Simulation summary

[r2SCAN on HSE06 geometries] alpha-quartz SiO2 (space group P3221), Os on Si's site, charge -1, spin 3/2, about C2 symmetry, nucleus: Os with 4 O at 1.93 to 1.94 Å, part of the defect and with the most spin (remark: transition-metal guests' couplings missed their lab check; the orbital term is left out, and may be large; the isotropic part lacks core polarization; in a test radical the isotropic part was over 25% off the all-electron value): b(¹⁸⁹Os) (with A∥ = a + 2b) = -10.9 MHz
[PBEsol] ZrAl3 (space group I4/mmm), D0₂₃, shear on the (001) plane in the [110] direction, remaining stress components relaxed to zero (remark: not checked against measurements): shear strain (engineering) at peak stress = 19 %
[HSE06 on r2SCAN geometries] a-In–Ga–Zn–O with cation ratio In:Ga:Zn = 1:3:6, O atom (neighbours Ga at 1.77 Å (which has 4 O), Ga at 1.91 Å (4 O), Zn at 2.07 Å (4 O); 2.45 Å from the defect) at interstitial H (charge -1; as H on metal; nearest metals Zn at 1.7 Å, Ga at 1.7 Å, Zn at 2.5 Å, Zn at 2.9 Å and Zn at 3.1 Å) (remark: such values missed their lab check; a learned potential made the glass; usually not the lowest form at this charge; the sign means little, as η is near 1): ¹⁷O quadrupole coupling constant (C_Q) = -4.44 MHz, quadrupolar asymmetry parameter η_Q = 0.94
[r2SCAN] a-In–Ga–Zn–O with cation ratio In:Ga:Zn = 1:4:1, O atom (bonded to 1 In and 2 Ga; 2.76 Å from the defect) at an O vacancy holding one H (charge +1; as H on metal; the missing O was bonded to 1 In, 1 Ga and 2 Zn; nearest metals Zn at 1.9 Å, Zn at 1.9 Å, In at 2.2 Å, Ga at 2.5 Å and Ga at 3.6 Å) (remark: such values missed their lab check; a learned potential made the glass): ¹⁷O quadrupole coupling constant (C_Q) = 5.66 MHz, quadrupolar asymmetry parameter η_Q = 0.30
[HSE06] rhombohedral LaAlO3, substitutional Mn impurity at the Al site (remark: this charge state isn't settled): d_min(Mn–O), q = +4 = 1.88 Å, displacement of Mn from the lattice site in charge state +4 = 0.00 Å, d_min(Mn–O), q = +1 = 1.88 Å, displacement of Mn from the lattice site in charge state +1 = 0.00 Å, d_min(Mn–O), q = 0 = 1.88 Å, displacement of Mn from the lattice site in charge state 0 = 0.00 Å
[r2SCAN ΔSCF on r2SCAN+rVV10 geometries] fluorinated m-HfO2(001) with 7.6 bridging F/nm², surface Hf atom (bonded to 4 O and 2 F, and to S of the adsorbate; 1.0 Å below the adsorbate-free surface's top heavy atom) beside intact adsorbed EtSH, surface coverage 0.95 nm⁻² (remark: its lab check passed, but had no case like this; one of several forms of this termination; the surface is metastable, as it has a lower form; less sure for a transition metal in a compound): Hf 4f7/2 relative binding energy (substrate line set to zero) = -0.03 eV, Hf 4f7/2 CLS in the initial-state approximation, relative to the substrate peak = -0.20 eV, relaxation contribution to the Hf 4f7/2 chemical shift with respect to the substrate peak = 0.17 eV
[rev-vdW-DF2] clean (111) surface of rhodium, band of the antisymmetric C-H stretch of CH2 bonded to C and Rh (one mode per cell) at the reacting site after the step ZnEt2 → ZnEt* + Et*, A_cell = 1.0 nm² (remark: not checked against measurements; the product may have lower forms): infrared intensity per cell for polarization perpendicular to the surface = 0.0 km/mol
[r2SCAN] non-crystalline Ga-Zn oxide of metal composition Ga:Zn = 5:1, Ga atom (neighbours O at 1.81, 1.82, 1.84 and 1.92 Å; nearest metal Ga at 2.95 Å; 2.69 Å from the defect) at an O vacancy with two H 3.8 and 4.0 Å away (charge +1; as unbonded H and H on metal; the missing O was bonded to 3 Ga; the metals nearest to the vacant site are Ga at 1.7 Å, Ga at 2.1 Å, Ga at 2.5 Å, Ga at 3.0 Å and Ga at 3.4 Å) (remark: a learned potential made the glass; this form is never the stable one in HSE06): integrated s spin density within the atom's PAW sphere = -0.002 electrons, p-projected spin density integrated over the atomic PAW sphere = -0.003 electrons, atomic d spin population ρ_d within the PAW radius = -0.001 electrons
[harmonic transition-state theory on optB88-vdW//rev-vdW-DF2] H loss from adsorbed CH3OH to give CH2OH* and H* on Ru(0001) after preadsorption of 1.3 C5H5 per nm², lateral cell area: 1.59 nm² (remark: the same calculation in rev-vdW-DF2 missed its lab check on clean surfaces' barriers): base-10 logarithm of the forward reaction rate constant in s⁻¹ at 200 °C = 4.9, base-10 logarithm of the forward reaction rate constant in s⁻¹ at 300 °C = 6.1, base-10 logarithm of the forward reaction rate constant in s⁻¹ at 400 °C = 7.0, log10 of the backward rate constant in site⁻¹ s⁻¹ at 300 °C and unit coverages = 5.0
[HSE06-D3(BJ)//r2SCAN+rVV10] clean monoclinic WO3(001) surface, etch step CCl4(g) → CCl3 (near the surface, with no covalent bond to it) + Cl (on 1 W), where the CCl3 is held as a cation (CCl4 breaking its C-Cl bond), A = 1.08 nm² per surface cell (remark: not checked against measurements; the saddle may be that of another motion): barrier height measured from the adsorbed state = 1.57 eV, E_TS relative to the separated reactants = 0.97 eV, E_b,rev = 0.33 eV, E_a,overall (largest rise from any state to a later one) = 1.57 eV
[G0W0@ωB97X-D3(BJ)//ωB97X-D3(BJ)] gaseous SnH3(hmds), name: (bis(trimethylsilyl)amido)trihydridotin (remark: not checked against measurements): E_B of occupied level 2 (numbered from the HOMO, degenerate levels grouped) = 10.3 eV, E_B of occupied level 3 (numbered from the HOMO, degenerate levels grouped) = 10.7 eV, E_B of occupied level 4 (numbered from the HOMO, degenerate levels grouped) = 11.3 eV, E_B of occupied level 5 (numbered from the HOMO, degenerate levels grouped) = 11.4 eV, E_B of occupied level 6 (numbered from the HOMO, degenerate levels grouped) = 12.0 eV, E_B of occupied level 7 (numbered from the HOMO, degenerate levels grouped) = 12.0 eV
[BEEF-vdW on rev-vdW-DF2 geometries] (111) face of bare silver, ordered monolayer of the phosphonic acid C8H19O3P (R-PO(OH)2 → RPO3* + H2, R = octyl), surface density 3.47 molecules per nm², 1 in each cell (remark: this kind of calculation missed its lab check; such changes were mostly too negative): work-function modification Δϕ due to the coating = 0.45 eV
[r2SCAN on HSE06 geometries] monoclinic ZrO2, substitutional Sc impurity at the Zr site paired with a substitutional Ta impurity at the Zr site, charge -1, spin 1/2, about C1 symmetry, nucleus: Sc with 7 O at 2.07 to 2.36 Å, part of the defect, 3.27 Å from the atom with the most spin (remark: transition-metal guests' couplings missed their lab check): isotropic ⁴⁵Sc hyperfine coupling constant A_iso = 2.88 MHz, anisotropic hyperfine constant b of ⁴⁵Sc (A∥ = a + 2b) = 0.49 MHz
[HSE06-D3(BJ)//r2SCAN+rVV10] Ge(100)-(2×1), with one H on each dimer atom, etch step (*Ge)2(*GeH)GeH + Br(g) → (*Ge)2(*GeH)Ge• + HBr(g) (Br• taking H), 1.28 nm² cell (remark: not checked against measurements; the path is probably at a poor site): energy required to desorb the volatile reaction product = 0.34 eV
[DD-r2SCAN + one-dimensional multiphonon theory with HSE06 coupling] beta-Ga2O3, substitutional S impurity at the O site paired with a Ga vacancy, mean bond lengths 1.84 Å to the 4 O neighbours of the Ga site and 1.87 Å to the 3 Ga neighbours of the O site, net magnetization 0 μB at charge +1 and 1 μB at charge 0 (remark: one charge is never the lowest (negative U); the same atoms are lower as another defect; a lower electronic state was found; it has rearranged away from the named sites; from an extrapolated curve; other routes probably dominate; such values missed their lab check badly, and real capture can be far faster): electron capture cross-section σ_n at 300 K via direct multiphonon emission, defect charge q = +1 before capture = 4.5e-21 cm²
[PBEsol] fluorine at the coincidence interface of copper (111) with silicon-terminated 3C-SiC(111), area per solute 0.72 nm², supercell with 13:9 surface cells, rotation angle 13.9°, in-plane strains in SiC of -1.4% and -1.4% (remark: the same calculation in r2SCAN missed its lab check; an idealized interface, with no sites tried inside the SiC; the conductor would break within itself first; includes a transfer of charge that parted faces wouldn't have): Rice-Wang strengthening energy per solute atom (positive = strengthening, negative = embrittling), solute remaining on the SiC surface = -2.93 eV